DFT results

At the r²SCAN level, LaCu2Al4Si (Pmm2) shows a shear modulus of 60 GPa and a Young's modulus of 149 GPa.
According to r²SCAN, hexagonal Ba3O (P6_3/mcm) has a shear modulus of 7 GPa and a Young's modulus of 19 GPa.
According to r²SCAN, YMg2Pd5 (I4/mmm) has a density of 8.45 g/cm³, an energy above competing phases of 24 meV/atom, a cohesive energy of 4.28 eV/atom and a states at Fermi level of 0.28 per eV per atom.
At the AMSET without the carriers' screening of phonons (r²SCAN's bands fitted to HSE06's, with spin-orbit coupling) level, monoclinic Cu2CdSiSe3S (Cm) shows a Seebeck coefficient with 10¹⁹ electrons per cm³ at 900 K by AMSET of -230 μV/K, a rate at which polar phonons scatter electrons in the pure crystal at 900 K of 103.0 per ps and a share of polar phonons in the pure crystal's scattering of electrons at 900 K of 92 %.
According to r²SCAN, monoclinic La4AgTe3 (P2/c) has a free path beyond which half of the heat is carried at 300 K by the Boltzmann equation in r2SCAN of 29.8 nm and a share of the heat-carrying phonons' scattering that is by four-phonon collisions at 300 K by the Boltzmann equation in r2SCAN of 13.5 %.
According to Eliashberg theory (on r²SCAN's linear response, with PBEsol's spin-orbit correction), hexagonal V2IrC (P6_3/mmc) (spin-orbit: if heavy) has a coherence length without defects in r2SCAN, with any correction for spin-orbit coupling of 886 nm and a product of λ and the phonons' mean square energy in r2SCAN, with any correction for spin-orbit coupling of 568 meV².
At the r²SCAN level, rhombohedral Zn3In2O6 (R3m) shows a bulk modulus of 151 GPa.
According to r²SCAN+rVV10, orthorhombic AuGeTe (Pmn2_1) has a formation energy of -0.02 eV per atom.